Calculated properties

Within LDA, perovskite BaTiO3 with 4 Sr for Ba and 4 Zr for Ti in 8 formula units (one quasi-random cell, stress-free, space group P1, pseudocubic axes a ≤ b ≤ c, single domain at 0 K and fixed strain) (remark: the same calculation in r2SCAN+rVV10 missed its lab check; the cell is polar, so this may be a frozen ferroelectric's response) is found to have a lowest principal static dielectric constant of 53.8, an intermediate principal value of the static permittivity tensor of 61.4 and a static dielectric constant ε_s (largest principal component) of 73.4.
perovskite-type KTaO3 in which niobium replaces 2 of the tantalum atoms in 8 formula units (single special quasi-random structure, zero-stress relaxed, space group Cm (No. 8), pseudocubic axes with a ≤ b ≤ c, monodomain, 0 K, constant-strain conditions) was studied in r2SCAN+rVV10 with PBEsol's Born charges and ε∞ (remark: this method missed its lab check; functionals disagree over twofold along one direction; functionals disagree on how polar it is; the cell is polar, so this may be a frozen ferroelectric's response; the soft mode is very sensitive to the pseudopotentials), where its lowest principal static dielectric constant equals 146, its intermediate principal value of the static permittivity tensor equals 230 and its static dielectric constant ε_s (largest principal component) equals 274.